{"formula": "reaction Ru(EtCp)(dmpd)* → Ru(CH3C(CH)CHC(CH2)CH3)(EtCp)* + H* on Ru(0001) precovered with 5.0 O per nm²", "case": "1.59 nm² cell, dmpd: 2,4-dimethylpentadienyl", "xc": "rev-vdW-DF2", "C-H bond length in the transition state (breaking bond) [Å]": 1.54, "abs(ν_imag) at the TS, rigid slab [cm-1]": 1005, "net charge on the adsorbate at the saddle point (Bader partitioning) [e]": 0.10, "change in forward activation energy on including zero-point energy [eV]": -0.22}
{"formula": "the reaction cyclo[CCCH2CHCHCHCH2CH]* + O* → cyclo[CCCH2CHCHCCH2CH]* + OH* on Rh(211)", "xc": "rev-vdW-DF2", "C-H bond length in the transition state (breaking bond) [Å]": 1.48, "hydrogen-oxygen distance in the activated complex (bond being formed) [Å]": 1.22, "abs(ν_imag) at the TS, rigid slab [cm-1]": 1573, "net charge on the adsorbate at the saddle point (Bader partitioning) [e]": -1.03, "change in forward activation energy on including zero-point energy [eV]": -0.17}
{"formula": "the reaction acac* → CH3C(O)CC(CH3)O* + H* on Mo(110)", "case": "acac: acetylacetonate", "xc": "rev-vdW-DF2", "C-H bond length in the transition state (breaking bond) [Å]": 1.56, "abs(ν_imag) at the TS, rigid slab [cm-1]": 1006, "net charge on the adsorbate at the saddle point (Bader partitioning) [e]": -2.00, "change in forward activation energy on including zero-point energy [eV]": -0.16}
{"formula": "reaction CCH2CH2CCCH2CHC* + O* → CCH2CH2CCCHCHC* + OH* on the Ir(111) surface", "xc": "rev-vdW-DF2", "remark": "a much lower path may exist", "C-H bond length in the transition state (breaking bond) [Å]": 1.32, "hydrogen-oxygen distance in the activated complex (bond being formed) [Å]": 1.27, "abs(ν_imag) at the TS, rigid slab [cm-1]": 1250, "net charge on the adsorbate at the saddle point (Bader partitioning) [e]": -1.26, "change in forward activation energy on including zero-point energy [eV]": -0.16}